Calculated properties

Q: What does PBEsol ΔSCF on r2SCAN+rVV10 geometries give for a surface Co atom (bonded to 9 Co, and to Cl of the adsorbate; 0.1 Å above the adsorbate-free surface's top heavy atom; one of 3 alike) beside adsorbed atomic Cl on bare (0001)-oriented cobalt surface (coverage 1.19 per nm²) (remark: about the mean of a spin-split line)?
A: The Co 2p3/2 core-level shift with respect to the substrate line is -0.21 eV.

Task: estimate the PBEsol on r2SCAN geometries result for one impact of a neutral 25 eV Xe atom on Cl-terminated Si₀.₅Ge₀.₅(100)-(2×1) (one Cl per dimer atom) (incident along the normal, aimed at a point 0.1 Å from the highest Si atom, on a line that passes 0.64 Å from Cl 1.9 Å above the top and 0.10 Å from Si at the top, slab at 0 K) (remark: not checked against measurements; one trajectory, not a mean).
Answer: permanent energy change of the relaxed substrate and any sputtered or scattered species at rest, referenced to the unbombarded substrate and free projectile 4.93 eV